Compound, Symmetry, Case, Theory, Remark, Result
tetragonal Hf4NiGe, "I422, No. 97", -, GGA-PBEsol, -, mean atomic volume 18 Å³ per atom
tetragonal Ge2N2O, "I4/mmm, No. 139", -, DFT-LDA, -, lowest optical phonon frequency at Γ (imaginary shown as negative) 36.29 cm⁻¹
As4Se3, R-3m, -, MACE-MPA-0+D3(BJ) (machine-learned potential), without LO-TO splitting, ω_max(Γ) 248 cm⁻¹
Pb2SnS2Se, P3m1, -, optPBE-vdW, without LO-TO splitting, ω_max(Γ) 223 cm⁻¹
TiNbSi, P4/nmm, -, HSE, -, mean atomic volume 16 Å³ per atom
Ba2CoGa, R3m, -0.5% uniaxial strain along [11-20], GGA-PBEsol, -, N(E) within ~0.2 eV of E_F 1.167 states/eV per atom; E(ε) − E(0) 0.014 meV atom⁻¹; stress along the uniaxial loading direction (positive for tension) -0.024 GPa
GeTe3, P4/mmm, -, r²SCAN, -, formation energy per atom 0.1 eV atom⁻¹
CuAu-ordered Ga0.5Al0.5N, -, -, HSE06+BSE, -, real part of the complex refractive index at 589 nm with excitonic effects 2.349
monoclinic Y2Ga2AlBAs6, "C2, No. 5", -, HSE, -, average nearest-neighbor distance around Al (CN = 4) 2.553 Å; average nearest-neighbor distance around B (CN = 4) 2.163 Å
In6PSb2As3, C2, -, DFT-LDA, doubtful: it includes the strain energy of another functional's geometry, formation energy per atom -0.2 eV atom⁻¹
LaCu2Ga3, P6/mmm, +0.8% biaxial strain in the (10-10) plane, HISS, -, mean atomic volume 18 Å³ per atom
tetragonal V3S2, "I4/mmm, No. 139", under an applied pressure of 1.5 GPa, BEEF-vdW, -, N(E) within ~0.2 eV of E_F 0.697 states/eV per atom